Simulation summary

Formula, Space group, Case, Functional, Result
orthorhombic AgSn, "Cmmm, orthorhombic", -, r2SCAN meta-GGA, formation energy per atom 0.18 eV atom⁻¹
MoPt3, Pm-3m, -, HSE12s, elastic stiffness coefficient c44 147.2 GPa; max. atomic spin moment m_s 2.023 μB; isotropic Poisson ratio (VRH) 0.325; aggregate compressional wave velocity V_P 4.714 km/s; polycrystalline shear wave velocity 2.401 km/s; Debye temperature from elastic wave velocities 322.9 K
monoclinic La4CuO7, "C2/m, monoclinic", +1.6% [100] uniaxial strain, MGGAC, DOS within ~0.4 eV of E_F 0.064 states/eV per atom
monoclinic KTlO, "C2/m, monoclinic", -, mBJ, electron effective mass m* 0.49 m_0